Computed values

HgGa2Te2 (P-6m2), carriers: holes, per-atom: 0.05; r2SCAN; superconducting temperature with 0.05 holes per atom in r2SCAN: 0.0 K; superconducting temperature by anisotropic theory with 0.05 holes per atom in r2SCAN: 0.0 K; electron-phonon coupling λ with 0.05 holes per atom in r2SCAN: 0.16; logarithmic mean energy of the phonons that couple with 0.05 holes per atom in r2SCAN: 7.1 meV